DFT results

r²SCAN+rVV10 predicts that AuSb4Te7 (space group P-3m1) has a permittivity at 633 nm (ε1) of -1.8 and a permittivity at 633 nm (ε2) of 45. r²SCAN predicts that GaI6O18Rb3 (space group P-1) has a mean Bader basin volume (Rb) of 25.7 Å³, a mean Bader basin volume (Ga) of 7.2 Å³, a mean Bader basin volume (I) of 16.2 Å³ and a mean Bader basin volume (O) of 16.2 Å³. r²SCAN predicts that RbCr2PaO8 (space group C2/m) has a quadrupole coupling size (Cr) of 26.2 MHz and a highest NQR line (Cr) of 13.2 MHz. r²SCAN predicts that Y3ScAl8 (space group P3m1) has a shear modulus of 67.5 GPa, a Young's modulus of 161 GPa, a Poisson ratio of 0.19, a density of 3.71 g/cm³, a hydrostatic bulk modulus of 86.4 GPa and a universal anisotropy index of 0.07.